{"formula": "Pm-3m YAg(110) on I41/amd TiO2(101)", "xc": "r2SCAN+rVV10", "d_min (film–substrate) [Å]": 2.14, "dipole potential step across the interface [eV]": -1.62}
{"formula": "Au (100)/AgAuF4 (101)", "xc": "r2SCAN+rVV10", "d_min (film–substrate) [Å]": 2.18, "dipole potential step across the interface [eV]": -2.07}
{"formula": "Ir3Si (001)/TiO2 (112) [I4_1/amd]", "xc": "r2SCAN+rVV10", "d_min (film–substrate) [Å]": 1.66, "dipole potential step across the interface [eV]": -0.50}
{"formula": "Ir (100)/InGaAs2 (001) [zincblende (100)]", "xc": "r2SCAN+rVV10", "d_min (film–substrate) [Å]": 2.45, "dipole potential step across the interface [eV]": 1.30}
{"formula": "Ru7B3 (10-10)/InTaO4 (010)", "xc": "r2SCAN+rVV10", "d_min (film–substrate) [Å]": 1.44, "dipole potential step across the interface [eV]": 0.37}
{"formula": "C2/m TaSb2(10-1) on R3m GeTe(11-20)", "xc": "r2SCAN+rVV10", "d_min (film–substrate) [Å]": 2.73, "dipole potential step across the interface [eV]": 0.04}
{"formula": "TiAlN2 (001) [rock salt (100)]/ZnGa2Se4 (100)", "xc": "r2SCAN+rVV10", "d_min (film–substrate) [Å]": 2.49}
{"formula": "TaGe2 (10-10)/AlP (110)", "xc": "r2SCAN+rVV10", "d_min (film–substrate) [Å]": 2.39, "dipole potential step across the interface [eV]": -0.70}
{"formula": "HoAs (100)/InP (100)", "xc": "r2SCAN+rVV10", "d_min (film–substrate) [Å]": 2.90, "dipole potential step across the interface [eV]": -0.51}
{"formula": "ZnSiAs2 (100)/SrBi2Ta2O9 (100)", "xc": "r2SCAN+rVV10", "d_min (film–substrate) [Å]": 1.62, "dipole potential step across the interface [eV]": -1.07}
{"formula": "P3121 IrGe4(0001) on I-42d AgAlSe2(103)", "xc": "r2SCAN+rVV10", "d_min (film–substrate) [Å]": 2.40, "dipole potential step across the interface [eV]": -0.96}
{"formula": "hexagonal La (0001)/ZnSnF6 (01-12)", "xc": "r2SCAN+rVV10", "d_min (film–substrate) [Å]": 2.21, "dipole potential step across the interface [eV]": -2.44}
{"formula": "P63/mmc Nb4AlC3(0001) on P21/c Ba3P14(011)", "xc": "r2SCAN+rVV10", "d_min (film–substrate) [Å]": 2.45, "dipole potential step across the interface [eV]": 0.59}
{"formula": "ZrSiS (001)/BaSrTi2O6 (110) [perovskite (100)]", "xc": "r2SCAN+rVV10", "d_min (film–substrate) [Å]": 2.97, "dipole potential step across the interface [eV]": -0.15}
{"formula": "PtGe (001)/BiGaO3 (001)", "xc": "r2SCAN+rVV10", "d_min (film–substrate) [Å]": 1.81, "dipole potential step across the interface [eV]": 0.30}
{"formula": "RuAl (110)/CdSnP2 (110)", "xc": "r2SCAN+rVV10", "d_min (film–substrate) [Å]": 2.23, "dipole potential step across the interface [eV]": 0.17}
{"formula": "LaGa2 (10-12)/RuAs2 (101)", "xc": "r2SCAN+rVV10", "d_min (film–substrate) [Å]": 2.48, "dipole potential step across the interface [eV]": -1.93}
{"formula": "CuAl2 (101)/GaAs (110)", "xc": "r2SCAN+rVV10", "d_min (film–substrate) [Å]": 2.33, "dipole potential step across the interface [eV]": 0.24}
{"formula": "TiSi (210)/Ca2ZnN2 (001)", "xc": "r2SCAN+rVV10", "d_min (film–substrate) [Å]": 2.01, "dipole potential step across the interface [eV]": 3.30}
{"formula": "Pm-3m VIr3(110) on P42/mnm SnO2(100)", "xc": "r2SCAN+rVV10", "d_min (film–substrate) [Å]": 1.74, "dipole potential step across the interface [eV]": -1.90}
{"formula": "TiN (100)/WSe2 (0001)", "xc": "r2SCAN+rVV10", "d_min (film–substrate) [Å]": 2.98, "dipole potential step across the interface [eV]": -1.23}
{"formula": "CuAl (11-2)/cubic ZrO2 (110)", "xc": "r2SCAN+rVV10", "d_min (film–substrate) [Å]": 1.81, "dipole potential step across the interface [eV]": 2.48}
{"formula": "Ir (110)/CoSb3 (110)", "xc": "r2SCAN+rVV10", "d_min (film–substrate) [Å]": 2.48, "dipole potential step across the interface [eV]": 0.95}
{"formula": "TiC (100)/SrPo (100)", "xc": "r2SCAN+rVV10", "d_min (film–substrate) [Å]": 2.86, "dipole potential step across the interface [eV]": 0.56}